Simulation summary

| Formula | Symmetry | Theory | Remark | ΔH_mix relative to PdCu4In (P6/mmm) and NiCu4In (P6/mmm) [meV/atom] |
|---|---|---|---|---|
| orthorhombic Cu8In2NiPd | Immm, No. 71 | r2SCAN meta-GGA | doubtful: the cell and its end members may not have kept one structure | 1.862 |